DFT results

[r2SCAN] WHfO4 (100) surface (Pmn2_1), 4.6 Å film (remark: doubtful: it includes the strain energy of another functional's geometry): surface energy = 1.84 J/m²
[PBE] NiSi2 (Fm-3m), (111) surface, 15.6 Å film (remark: doubtful: it includes the strain energy of another functional's geometry): surface energy = 1.03 J/m²
[PBE+D3(BJ)] α-quartz silica (0001) surface, 7.4 Å film (remark: doubtful: it includes the strain energy of another functional's geometry): surface energy = 2.26 J/m² [observed: SiO2 (quartz, P3121): mean surface energy = 0.78 J/m² (powder)]
[PBEsol] Mn2CoNi (110) surface (P4/mmm), 8.1 Å film: surface energy = 2.45 J/m²
[optB88-vdW] SrCa3O4 (C2/m), (010) surface, 8.6 Å film (remark: doubtful: it includes the strain energy of another functional's geometry): surface energy = 1.66 J/m²
[PBE] Na3As-type sodium antimonide (0001) surface, 4.8 Å film: surface energy = 0.27 J/m²
[r2SCAN] chalcopyrite copper aluminum disulfide (110) surface, 3.7 Å film: surface energy = 0.51 J/m²
[PBE] Mn3Ir (0001) surface (P6_3/mmc), 4.0 Å film (remark: doubtful: it includes the strain energy of another functional's geometry): surface energy = 2.51 J/m²
[rigid-ion Morse (force field)] ZrTiO4 (Pmn21), (100) surface, 7.9 Å film: surface energy = 0.90 J/m²
[SevenNet-l3i5 (machine-learned potential)] TiBrCl (100) surface (P4/nmm), 6.6 Å film: surface energy = -0.07 J/m²
[PET-OMat-S (machine-learned potential)] AlCu (11-20) surface (R-3m), 8.3 Å film: surface energy = 1.24 J/m²
[EAM (force field)] Co (Fm-3m), (110) surface, 7.5 Å film: surface energy = 2.59 J/m² [observed: Co (Fm-3m): mean surface energy = 1.95 J/m² (solid-vapour, near melting point)]
[PET-OMAD-S (machine-learned potential)] GaAl2P3 (11-20) surface (P3m1), 9.6 Å film: surface energy = 0.98 J/m²
[PBEsol+D3(BJ)] Cd2AsCl (11-20) surface (P3m1), 6.7 Å film (remark: doubtful: it includes the strain energy of another functional's geometry): surface energy = 0.38 J/m²
[optB88-vdW] HfTiO4 (P21/m), (010) surface, 7.7 Å film (remark: doubtful: it includes the strain energy of another functional's geometry): surface energy = 0.63 J/m²
[PBEsol] GaAlN2 (11-20) surface (P3m1), 4.7 Å film: surface energy = 2.21 J/m²